Simulation summary

crystal; symmetry; case; theory; remark; result
pristine (110) face of RuAl; -; ordered monolayer of the sulfonic acid C18H38O3S (R-SO3H → RSO3* + ½ H2, R = octadecyl), 2-molecule cell, 3.19 molecules/nm²; optB88-vdW on rev-vdW-DF2 geometries; "not checked against measurements; r2SCAN+rVV10's magnetism here may be an artefact; noisy by about 0.05 eV"; bare-surface work function Φ0 4.92 eV
α-quartz SiO2; P3221; S on O's site; DD-RSH-CAM; "a charge may not be stable; the carriers may be the host's own; a further charge may be stable"; highest stable charge state 4 e
cation–anion codoped Pca2₁ ZrO2 (Y on 3.12% of cation sites, Cl on 1.56% of anion sites); -; zero stress, one Zr31YO63Cl special quasirandom structure (SQS); HSE06 on r2SCAN+rVV10 geometries; not checked against measurements; theoretical band gap (counting any defect levels) 5.36 eV
amorphous In-Ga-O with In:Ga = 1:1; -; O atom (bonded to 1 In and 2 Ga at 1.85 to 2.19 Å), no defects, quench #8; LAK on r2SCAN geometries; "such values missed their lab check; a learned potential made the glass"; C_Q (e²qQ/h) of ¹⁷O 2.80 MHz
cubic Y2O3; Ia-3, no. 206; complex of a nitrogen dopant on an oxygen site and a germanium dopant on an yttrium site, charge -2, on the Y site with 6 O at 2.28 Å, atom: Ge with 1 N at 1.86 Å and 2 O at 2.23 to 2.40 Å, part of the defect; PBEsol ΔSCF on r2SCAN geometries; such values missed their lab check; ΔEB(Ge 2p) relative to Ge_Y (q = +1) -2.49 eV
bimolecular gas-phase exchange W(CH3)3Cl3 + Al(CH3)3 → W(CH3)4Cl2 + Al(CH3)2Cl; -; -; PBE0-D3(BJ)//ωB97X-D3(BJ); not checked against measurements; Δ‡H at 298 K (singlet PES, referenced to separated reactants) -36.0 kJ mol⁻¹
hexagonal WC; P-6m2, no. 187; randomly distributed substitutional Ti on W sites, defect-to-lattice-site ratio 2.9:100, corresponding to 6% of the tungsten positions; PBEsol; -; "closest Ti···Ti contact 4.03 Å; closest Ti···W contact 2.80 Å; closest Ti···C contact 2.18 Å; closest W···W contact 2.82 Å; closest W···C contact 2.16 Å; closest C···C contact 2.76 Å"
non-crystalline In–Ga–Zn oxide with [In]:[Ga]:[Zn] = 2:1:2; -; "O atom (bonded to 2 Ga and 1 Zn; 3.03 Å from the defect) at interstitial H (charge -1; as a hydroxyl; nearest metals Ga at 2.3 Å, Ga at 2.5 Å, Ga at 2.6 Å, Zn at 2.6 Å and In at 2.6 Å)"; HSE06 on r2SCAN geometries; "such values missed their lab check; a learned potential made the glass; metals trap two of the electrons, and in HSE06 such forms are almost never as stable as charge +1; includes a lasting rearrangement of the glass"; C_Q (e²qQ/h) of ¹⁷O 5.58 MHz
amorphous In-Zn oxide (In:Zn = 1:3); -; In atom (bonded to 6 O at 2.10 to 2.37 Å), defect-free, quenched sample 6; LAK on r2SCAN geometries; "such values missed their lab check, which had only other elements; a learned potential made the glass; the sign means little, as η is near 1"; C_Q(¹¹⁵In) 237 MHz
thermal ALD of Ru on Ru(0001) from Ru(PhEt)(chd), then H2; -; doses: 10 Pa for 2 s then 100 Pa for 10 s, with 5 s purges, PhEt: ethylbenzene, chd: 1,3-cyclohexadiene; a mean-field microkinetic model on rev-vdW-DF2 (worse than guessing on published processes); "this model missed its lab check; the model has no sink for the precursor's carbon, so any that stays limits growth; no growth of Ru, with solid C favoured; that may be false, as this functional puts deposition too far uphill"; net growth per cycle of ruthenium at a deposition temperature of 300 °C 0.072 atoms/nm²
lone Au adatom on 1.5% biaxially compressed Ni(111); -; -; RPBE; the same calculation in r2SCAN+rVV10 missed its lab check on metal adatoms; E_ads (vs. isolated atom, negative = bound) -2.511 eV
amorphous Al2O3 (bare surface); -; one impact of a neutral 5 eV H atom, normal impact, in-plane distance from the aim point 0.79 Å for O (depth 0.6 Å) and 0.88 Å for Al (depth 1.2 Å), sample at 0 K, depths referenced to the topmost host atom, negative outward; r2SCAN molecular dynamics; "one trajectory, not a mean; a learned potential made the glass"; "projectile depth d(t = 0.3 fs) -2.06 Å; projectile depth d(t = 2.3 fs) -1.43 Å; projectile depth d(t = 4.3 fs) -0.80 Å; projectile depth d(t = 6.4 fs) -0.19 Å; projectile depth d(t = 9.1 fs) 0.33 Å; projectile depth d(t = 10.1 fs) 0.33 Å"
cubic GaP; F-43m, no. 216; Ga knock-on, 4 P nearest neighbours, 144-atom supercell at 0 K, initial velocity ~3° from [-1-1-1] and 68° from the vector to one of those neighbours, aimed to miss the P atom 4.0 Å ahead by 2.1 Å; r2SCAN molecular dynamics; -; "highest kinetic energy reached by any atom except the primary knock-on atom after a recoil of 6.91 eV 1.8 eV; highest kinetic energy reached by any atom except the primary knock-on atom after a recoil of 8.29 eV 2.7 eV; highest kinetic energy reached by any atom except the primary knock-on atom after a recoil of 9.09 eV 3.2 eV; highest kinetic energy reached by any atom except the primary knock-on atom after a recoil of 9.95 eV 0.4 eV"
bimolecular oxidative-addition reaction between RhCl(CO)(g) and PH3(g) producing RhH(PH2)Cl(CO)(g); -; -; ωB97X-D3(BJ); -; "interatomic distance of the former P–H bond in the product 2.64 Å; MBO of the broken P–H bond in the product 0.06; length of the new rhodium–phosphorus bond in the reaction product 2.25 Å; MBO(Rh–P) for the new bond in the product 1.16; length of the new rhodium–hydrogen bond in the reaction product 1.50 Å; MBO(Rh–H) for the new bond in the product 0.93"
oxidation of the Ge–Si bond in GeH(SiH3)2-SiH3 (a cluster model of SiGe) by aqueous H2O2 in the presence of HCl; -; one-step oxidation mechanism, with 3 additional explicit waters, etchant as a preformed complex at 1 M; ωB97M-V/C-PCM//B3LYP-D4; this method missed its lab check; "ΔG of the reactant complex vs. separated reactants (25 °C) 43.1 kJ mol⁻¹; Gibbs energy of the transition state relative to the separated reactants (Ge-O forms, Si-O forms, Ge-Si breaks, O-O breaks and 2 H transfers, 25 °C) 151.5 kJ mol⁻¹; ΔGPC relative to isolated reactants (T = 25 °C) -423.4 kJ mol⁻¹"
gaseous Te(OiPr)2; -; name: diisopropoxotellurium; B2GP-PLYP-D3(BJ)//ωB97X-D3(BJ); not checked against measurements; "VIE 7.89 eV; IE_ad 7.53 eV; EA_ad 1.16 eV; vertical photodetachment energy of the anion 2.68 eV"